When HCOOH adsorbed on Mo(110), with half a layer of O in threefold hollows (2×1) (coverage 0.89 per nm², intact) is calculated with vdW-DF2 (remark: at best metastable, as a reacted form is lower in r2SCAN+rVV10), the shortest bond from adsorbate O to surface Mo is 2.33 Å. We ran PBEsol ΔSCF on r2SCAN+rVV10 geometries on a C atom (bonded to 3 H and Al) of intact adsorbed AlMe3 on clean (100) facet of the cubic polymorph of TaN (distorted structure) (surface coverage 0.65 nm⁻²) (remark: its lab check passed, but had no case like this; the thin slab distorts; the surface is metastable, as it has a lower form; the slab is probably too thin, so it may be 0.4 eV off) and found that its core-level C 1s binding energy (from the Fermi level, calibrated to one measured line) is 284.19 eV. When gaseous GeH3I (name: iodogermane) is calculated with ωB97M-V//ωB97X-D3(BJ), the Ge 4p share of the extra electron's orbital in the relaxed anion is 40 %, the I 5p share of the extra electron's orbital in the relaxed anion is 32 %, the Ge 4s share of the extra electron's orbital in the relaxed anion is 15 %, the H 1s share of the extra electron's orbital in the relaxed anion is 10 % and the root-mean-square radius of the extra electron's orbital in the relaxed anion is 2.4 Å. When oxygen vacancy with incorporated nitrogen near the interface between amorphous Al2O3 and the amorphous InGaZnO4 beneath it (in the amorphous Al2O3, 1.2 Å away from interface 1) is calculated with r²SCAN (remark: one site in one model; the glass itself may hold the carrier; the same calculation in HSE06 missed its lab check), the transition level above valence band of amorphous InGaZnO4 (0/-1) is 1.38 eV. We ran RPBE//r2SCAN+rVV10 on the reaction AsH3(g) → AsH2* + H* (dissociative adsorption) at neighbouring atoms of two dimers in one row (bare Si and bare Si) on bare Si(001)-2×1 surface (A = 2.36 nm² per surface cell) (remark: not checked against measurements; a state with two lone dangling bonds may have a lower, spin-polarized form) and found that its reaction energy (from the separated reactants to the product) is -1.58 eV. We ran HSE06 on r2SCAN geometries on an O atom (bonded to 2 In and 1 Ga; 2.54 Å from the defect) at an O vacancy holding one H (charge +1; as H on metal; the missing O was bonded to 3 In and 1 Zn; nearest metals In at 2.1 Å, In at 2.1 Å, In at 2.5 Å, Zn at 2.7 Å and Ga at 3.1 Å) in amorphous InGaZnO4 (cooled at 3 K/ps) (remark: such values missed their lab check; a learned potential made the glass) and found that its quadrupole coupling C_Q of ¹⁷O is 5.75 MHz. When the reaction N-H* + WCl5 → N-WCl4* + HCl (first ligand exchange) on β-Si3N4(0001) bearing 6.0 NH2 groups and 6.0 NH groups per nm² (A = 1.50 nm² per surface cell) is calculated with rev-vdW-DF2//r2SCAN+rVV10 (remark: r2SCAN+rVV10 missed its lab check on barriers; a lower path may exist), the activation barrier (from an intermediate) is 0.53 eV, the transition-state energy (relative to the separated reactants) is -0.82 eV and the reverse barrier (from an intermediate) is 0.28 eV. We ran r2SCAN+rVV10 on the etch step (*O)2Si(OH)2 + H2O(g) → (*O)Si(OH)3 + *OH (H2O breaking the Si-O back bond) on amorphous SiO2 (4.1 OH/nm²) (Si site with initial Si–O bond lengths of 1.60, 1.63, 1.64 and 1.64 Å, cell area 1.45 nm²) (remark: one patch of a glass that a learned potential made; one site of one small amorphous model; the surface is metastable, as it has a lower form) and found that its Si-O distance at the transition state (a bond that the reaction forms) is 1.76 Å, its O-H distance at the transition state (a bond that the reaction forms) is 1.39 Å, its O-H distance at the transition state (a bond that the reaction breaks) is 1.06 Å, its Si-O distance at the transition state (a bond that the reaction breaks) is 2.14 Å and its lower bound on the transition state's imaginary frequency is 323 cm-1. When an In atom (bonded to 7 O; 3.87 Å from the defect) at an O vacancy holding two H (charge 0; as two H on metals; the missing O was bonded to 1 In and 2 Ga; nearest metals Ga at 1.8 Å, In at 2.2 Å, Ga at 2.5 Å, Ga at 2.9 Å and Ga at 3.5 Å) in amorphous In-Ga oxide (In:Ga = 3:1) is calculated with LAK on r2SCAN geometries (remark: such values missed their lab check, which had only other elements; a learned potential made the glass), the quadrupole coupling C_Q of ¹¹⁵In is 258 MHz. We ran r2SCAN+rVV10 on wurtzite-phase Al0.75Sc0.25N in which 4.17% vacancies on the cation sublattice are compensated by 4.17% vacancies on the nitrogen sublattice (zero stress, one Al34Sc12N46 SQS supercell, coherent switching path through the planar layered-hexagonal structure) (remark: this method missed its lab check; real films switch at far lower fields) and found that its intrinsic coercive field from the path's steepest slope (forward) is 13.2 MV/cm and its intrinsic coercive field from the path's steepest slope (backward) is 15.3 MV/cm. We ran LAK on r2SCAN geometries on an H atom (of a hydroxyl; nearest O at 0.968 and 2.65 Å; its O has Zn at 1.99 Å (which has 4 O), Zn at 2.09 Å (4 O), Zn at 2.10 Å (4 O)) at interstitial H (charge +1; as a hydroxyl; nearest metals Zn at 2.4 Å, Zn at 2.6 Å, Zn at 2.6 Å, Zn at 3.0 Å and Ga at 3.0 Å) in amorphous Ga-Zn-O with Ga:Zn = 1:5 (remark: such values missed their lab check, which had only other elements; a learned potential made the glass) and found that its quadrupole coupling C_Q of ²H is 0.298 MHz and its field-gradient asymmetry η is 0.01. We ran rev-vdW-DF2 on r2SCAN+rVV10 geometries on one Au atom on a free-standing trigonal-prismatic (1H) WS2 monolayer missing two adjacent S atoms from its upper face (remark: the same calculation in r2SCAN+rVV10 missed its lab check) and found that its binding energy (at its deepest site, against the free atom, positive if bound) is 2.83 eV, its energy relative to the free atom (at the transition state for passing through) is 2.85 eV, its energy relative to an adatom on the pristine sheet (at its deepest site) is -2.01 eV and its energy relative to an adatom on the pristine sheet (at the transition state for passing through) is 3.67 eV. We ran HSE06 on r2SCAN+rVV10 geometries on an unsupported (100) nanosheet comprising 6 cationic layers of antipolar Pbca-Hf0.5Zr0.5O2 (2 O replaced (2 F for each) per 27 Å² surface cell per side, layer-by-layer Hf/Zr ordering, indices of the 10.0 × 5.2 × 5.1 Å bulk cell) (remark: not checked against measurements; the k-mesh can miss a band edge) and found that its ionisation energy (mean of both faces) is 8.48 eV, its electron affinity (mean of both faces) is 3.01 eV and its theoretical band gap (counting any surface states) is 5.5 eV. When gaseous ZnMe(tBu)⁻ (doublet, anion of: (tert-butyl)(methyl)zinc) is calculated with ωB97X-D3(BJ) (remark: more diffuse functions might bind the anion more; the ion is at best metastable), the shortest Zn-C distance (center to ligand) is 2.023 Å, the longest Zn-C distance (center to ligand) is 2.054 Å and the C-Zn-C angle is 130 degrees. When Ir(CH2CHCH2)(CO) on Ir(111) is calculated with r2SCAN+rVV10//rev-vdW-DF2 (remark: the same calculation in rev-vdW-DF2 missed its lab check), the formation energy (against Ir(s), CH4(g), H2O(g) and H2(g)) is 3.89 eV. We ran HSE on a gold interstitial defect in 4H-carborundum (most favourable atomic arrangement for each defect charge) (remark: not checked against measurements) and found that its lowest principal value of the elastic dipole (positive if it expands the crystal) (charge -1, Fermi level at the valence band top) is 24.6 eV, its middle principal value of the elastic dipole (positive if it expands the crystal) (charge -1, Fermi level at the valence band top) is 25.6 eV and its highest principal value of the elastic dipole (positive if it expands the crystal) (charge -1, Fermi level at the valence band top) is 40.4 eV.